Simulation summary

## InP [P-6m2]
DFT-PBEsol results
B0: 71 GPa
measured: InP (zincblende, F-43m): bulk modulus 71.1 GPa (ultrasonic)